compound  symmetry  case  method  remark  log10 of the equilibrium concentration of dissolved C in atoms per host atom at 100 °C  log10 of the equilibrium concentration of dissolved C in atoms per host atom at 400 °C  log10 of the equilibrium concentration of dissolved C in atoms per host atom at 800 °C
gold  Fm-3m  C trapped at a vacancy, vacancies in equilibrium, under 1 bar each of CH4 and H2, if no compound forms  r2SCAN meta-GGA  not checked against measurements  -67.7  -34.8  -19.2